DFT-r2SCAN run on ordered ScTa₀.₅Nb₀.₅O₄ in Pnc2, under an applied pressure of 12 GPa finished: maximum first-shell bond length around oxygen = 2.112 Å, volume change = -4.957 %
r²SCAN+D3(BJ) run on C₁₄H₁₄Cl₂N₂OZn in P-1 finished: maximum first-shell bond length around oxygen = 1.437 Å
r²SCAN+D3(BJ) run on C₂₂H₁₉NOSe in P1 finished: maximum first-shell bond length around oxygen = 1.225 Å
HSE06+D3 run on sulphur dioxide (SO₂) in P2₁, under an applied pressure of 0.5 GPa finished: maximum first-shell bond length around oxygen = 1.424 Å, volume change = -6.821 %
r²SCAN+rVV10 run on MnC₁₈N₅H₁₆O₄ in P-1, +1.5% [001] uniaxial strain finished: maximum first-shell bond length around oxygen = 1.462 Å
DFT-HSE06 run on strontium magnesium oxide SrMgO₄ in C2, (100)-plane biaxial strain: +0.5% finished: maximum first-shell bond length around oxygen = 1.476 Å, strain perpendicular to the (100) plane = -0.360 %
r²SCAN+D3(BJ) run on RuOCl₂ in Immm finished: maximum first-shell bond length around oxygen = 1.822 Å
DFT-HSE06 run on lithia (Li₂O) in Pnma, under an applied pressure of 8 GPa finished: maximum first-shell bond length around oxygen = 2.036 Å, volume change = -7.613 %
HSE06+D3 run on C₆H₄F₈N₂O₆ in P-1, -1% [100] uniaxial strain finished: maximum first-shell bond length around oxygen = 1.424 Å
DFT-r2SCAN run on CaCu3O4 in Cmmm finished: maximum first-shell bond length around oxygen = 1.933 Å
DFT-r2SCAN run on MgV2O5 in Cmcm, +1.2% uniaxial strain along [001] finished: maximum first-shell bond length around oxygen = 2.026 Å, average strain perpendicular to the loading direction = -0.370 %
DFT-HSE06 run on potassium silver oxide KAgO₂ in Pmmm, (001)-plane biaxial strain: -3% finished: maximum first-shell bond length around oxygen = 1.980 Å, strain perpendicular to the (001) plane = 1.553 %